According to DD-PBE0 on HSE06 geometries, a Sr vacancy defect paired with H at an interstitial site in antiferrodistortive strontium titanium oxide (charge 0, spin 1/2, about C1 symmetry, nucleus: Sr with 12 O at 2.56 to 2.93 Å, 2.93 Å from the atom with the most spin) (remark: this charge is never the stable one; some of the distortion may be the host's own) has a C_Q(⁸⁷Sr) of 15.3 MHz and a spin-up minus spin-down electron count in the atom's Voronoi cell of -0.002 electrons.